| crystal | symmetry | system | method | result | lab value |
|---|---|---|---|---|---|
| ordered Si0.5Sn0.25Ge0.25 | P-4m2, no. 115 | 1 + 1 superlattice | MACE-MPA-0 (machine-learned potential) | θD from elastic constants 306.6 K | - |
| gold (Au) | P6/mmm, no. 191 | - | WC | electronic density of states near the Fermi level (within about 0.4 eV) 0.276 states/eV per atom | - |
| PtAuAl | Cmme | 2 + 2 superlattice | DFT-HSE06 | electronic density of states near the Fermi level (within about 0.4 eV) 0.223 states/eV per atom; GH 30.36 GPa; aggregate Young's modulus Y (VRH) 85.89 GPa; Poisson's ratio (Voigt–Reuss–Hill average) 0.415; longitudinal sound velocity vl (polycrystalline) 3.732 km s⁻¹; transverse acoustic velocity vT in polycrystalline form 1.424 km s⁻¹ | - |
| trigonal barium disilicide | - | - | DFT-HSE06 | computed bandgap 0.0 eV | BaSi2 (phase not stated): band gap 1.3 eV (indirect, approximate) |